Crystal	System	Functional	Result
polar orthorhombic (Pca21) ZrO2 with Ge on 6.25% of the cation sites	epitaxially strained to the (001) plane of the polar phase at +1% biaxial strain, in its own lowest-energy orientation, single Zr30Ge2O64 SQS	r2SCAN+rVV10	average effective coordination number of Ge 5.5; mean bond distance of Ge to its bonded neighbours 1.916 Å; average effective coordination number of Zr 6.4; mean bond distance of Zr to its bonded neighbours 2.136 Å; average effective coordination number of O 3.2; mean bond distance of O to its bonded neighbours 2.116 Å
polar orthorhombic (Pca21) Hf0.5Zr0.5O2 with Ge on 6.25% of the cation sites	epitaxially strained to the (001) plane of the polar phase at +2% biaxial strain, in its own lowest-energy orientation, single Hf15Zr15Ge2O64 SQS	r2SCAN+rVV10	average effective coordination number of Ge 5.6; mean bond distance of Ge to its bonded neighbours 1.920 Å; average effective coordination number of Hf 6.2; mean bond distance of Hf to its bonded neighbours 2.116 Å; average effective coordination number of Zr 6.4; mean bond distance of Zr to its bonded neighbours 2.140 Å